First-principles data

pre-reaction adduct C6H5NH2·Si(O)(OSiH3)2 that goes on to form Si(OH)(OSiH3)2(NHC6H5) in the gas phase, singlet; second reactant: a molecular model of a silanone, which is an Si=O; surface modeled: silica
functional: ωB97M-V//ωB97X-D3(BJ)
remark: not checked against measurements
H(298 K) − ΣH(free reactants, 298 K): -135.8 kJ mol⁻¹

Ni2HfGa [Fm-3m]
functional: PBEsol + Boltzmann transport with electron-phonon scattering
remark: the same calculation in r2SCAN missed its lab check
intrinsic (phonon-limited) resistivity ρ at 295 K: 63.6 uOhm cm
electron mean free path λ at 295 K, from the ρλ product and the phonon-limited resistivity: 1.57 nm

the gas-phase dissociation ZnMe(CH2tBu) → ZnMe + CH2tBu
functional: ωB97M-V//ωB97X-D3(BJ)
remark: not checked against measurements
bond strength (BDE, 0 K): 3.04 eV

O at the Σ7 (21-30)[0001] symmetric tilt grain boundary in hcp Ru, interstitial, 3.28 solute atoms per nm²
functional: r2SCAN + Landauer transport
remark: this method missed its lab check on pure metals' clean boundaries
increase in resistance-area product over the clean boundary: 0.163 fΩ m²
specific resistance (resistance × area): 0.740 fΩ m²
mean electron reflection probability: 52.0 %
specific Landauer conductance (per unit area): 0.7030 ×10¹⁵ S/m²

V_O near the interface of m-HfO2 (001) over amorphous SiO2, at a depth of 4.8 Å in amorphous SiO2 from interface 1, 2-fold coordinated by Si
functional: r2SCAN
remark: one site in one model; the same calculation in HSE06 missed its lab check
+2/0 transition energy with respect to the valence-band top of monoclinic HfO2: 0.73 eV

a-InGaZnO (In:Ga:Zn = 2:2:1), In atom (bonded to 6 O; to 5 O without the defect; 2.64 Å from the defect) at interstitial H (charge -1; as a hydroxyl; nearest metals Zn at 2.5 Å, In at 2.6 Å, In at 2.6 Å, Zn at 2.9 Å and Ga at 3.0 Å)
functional: LAK on r2SCAN geometries
remark: such values missed their lab check, which had only other elements; a learned potential made the glass; metals trap two of the electrons, and in HSE06 such forms are almost never as stable as charge +1; includes a lasting rearrangement of the glass
¹¹⁵In NMR quadrupolar coupling parameter C_Q: -122 MHz

am-InGaZnO4, O atom (bonded to 1 In, 1 Ga and 1 Zn; 2.72 Å from the defect) at an O vacancy (charge +2; the missing O was bonded to 2 In, 1 Ga and 1 Zn; nearest metals Zn at 2.5 Å, In at 2.5 Å, Ga at 2.7 Å, In at 2.8 Å and Zn at 3.1 Å)
functional: r2SCAN
remark: such values missed their lab check; a learned potential made the glass
electric quadrupole coupling constant C_Q of the O-17 nucleus: 4.92 MHz
EFG asymmetry parameter η: 0.20

Cu [Fm-3m, no. 225], complex formed by two interstitial nitrogen atoms, supercell: 108 sites, separation: 4.37 Å, shared host neighbors: none, Cu neighbors of each N: 6
functional: r2SCAN
relaxation volume change ΔV_rel on pairing: -0.2 Å^3
largest shift in position of any host atom: 0.14 Å
N Bader charge: -1.20 e
nearest N–Cu separation: 1.91 Å

the reaction CoH(tmeda)Cl* + H* → Co(tmeda)Cl* + H2* on Al/Co-terminated CoAl(110), tmeda: tetramethylethylenediamine
functional: harmonic transition-state theory on RPBE//rev-vdW-DF2
log10 of the reverse rate constant in s⁻¹ at 300 °C, per site at unit coverages: 6.1

a-InGaZnO (In:Ga:Zn = 5:1:3), In atom (bonded to 5 O; 3.82 Å from the defect) at interstitial H (charge +1; as a hydroxyl; nearest metals Ga at 2.4 Å, Zn at 2.5 Å, Zn at 2.6 Å, Zn at 3.1 Å and Ga at 3.2 Å)
functional: HSE06 on r2SCAN geometries
remark: such values missed their lab check, which had only other elements; a learned potential made the glass; includes a lasting rearrangement of the glass; the sign means little, as η is near 1
¹¹⁵In NMR quadrupolar coupling parameter C_Q: 152 MHz

Ru atom inserted into amorphous SiOCN containing 11% H, net charge +1, Fermi energy at midgap, cell average over ground-state sites
functional: PBEsol on r2SCAN geometries
remark: not checked against measurements; the glass is a bond-switching model; this method may prefer other sites
solution energy with respect to elemental bulk Ru: 4.58 eV
solution energy relative to an isolated Ru atom: -3.19 eV

(CH3)2NNH2 adsorbed on F-precovered Ir(111) with 9.7 F atoms per nm², surface cell area 1.03 nm²
functional: rev-vdW-DF2
remark: this method missed its lab check on clean surfaces
E_ads (negative if bound): -3.81 eV
coverage-induced change in adsorption energy from the clean surface (positive if weaker): -1.96 eV

gaseous SnMe2(OH), name: hydroxodimethyltin
functional: PBE0-D3(BJ)//ωB97X-D3(BJ)
remark: not checked against measurements
vertical IE: 7.54 eV
AIE: 6.61 eV
vertical electron affinity EA_v: 1.12 eV
adiabatic electron affinity Eea: 1.76 eV
vertical detachment energy (VDE) of the anion: 2.31 eV

short-circuited TaC(111)/wz-Al0.75Sc0.25N(0001)/TaC(111) heterostructure with each electrode terminated by its Ta plane, interface with P oriented into the electrode, 8 cation planes in the film, ordered zigzag chains of minority cations, film's in-plane lattice imposed on NaCl-type TaC, abrupt monodomain model
functional: r2SCAN+rVV10
remark: not checked against measurements
N_contacts/A for Sc(film)–Ta(electrode): 8.4 per nm²
shortest Sc(film)–Ta(electrode) distance: 3.12 Å
average Sc(film)–Ta(electrode) contact distance: 3.12 Å

InGaZnO4 (R3m) containing 3.1×10²¹ cm⁻³ of Si_Zn defects (25% of Zn sites), crystal with separate Ga and Zn layers, neutral dopants in a periodic supercell, undoped r2SCAN lattice parameters, without SOC
functional: r2SCAN
remark: the same calculation in HSE06 missed its lab check
optical effective mass for E ∥ c (pure host, rigid bands, equal electron count): 1.07 m_0
optical effective mass normal to c of the undoped host at the same electron density in the rigid-band approximation: 0.707 m_0

Cl* on Rh(211)
functional: detailed balance with unit sticking on r2SCAN+rVV10//rev-vdW-DF2
remark: the same calculation in rev-vdW-DF2 missed its lab check on binding energies; the slab's lower magnetic state isn't used
log₁₀ of the desorption rate coefficient in s⁻¹ at 200 °C: -28.4
log₁₀ of the desorption rate coefficient in s⁻¹ at 300 °C: -21.0
log₁₀ of the desorption rate coefficient in s⁻¹ at 400 °C: -15.8